r²SCAN+rVV10 predicts that La6Sb3As2Te (space group C2/m) has a plasma frequency of 2.62 eV, a rms Fermi velocity of 6.28 ×10⁵ m/s, a resistivity times mean free path of 46.0 ×10⁻¹⁶ Ω m², a lowest plasma frequency of 2.24 eV, a highest plasma frequency of 2.87 eV and a resistivity times mean free path along best axis of 39.5 ×10⁻¹⁶ Ω m².
DFT (r2SCAN) gives ThAsS (space group P4/nmm) a plasma frequency of 5.21 eV, a rms Fermi velocity of 8.58 ×10⁵ m/s, a resistivity times mean free path of 16.9 ×10⁻¹⁶ Ω m², a lowest plasma frequency of 1.52 eV, a highest plasma frequency of 6.29 eV and a resistivity times mean free path along best axis of 12.0 ×10⁻¹⁶ Ω m².
DFT (r2SCAN) gives Nb2MnRu (space group Fm-3m) a plasma frequency of 4.08 eV, a rms Fermi velocity of 3.47 ×10⁵ m/s and a resistivity times mean free path of 11.1 ×10⁻¹⁶ Ω m².
DFT (r2SCAN) predicts that V4AgGaC2 (space group P-6m2) has a plasma frequency of 3.25 eV, a rms Fermi velocity of 3.16 ×10⁵ m/s, a resistivity times mean free path of 15.5 ×10⁻¹⁶ Ω m², a lowest plasma frequency of 2.21 eV, a highest plasma frequency of 3.66 eV and a resistivity times mean free path along best axis of 12.1 ×10⁻¹⁶ Ω m².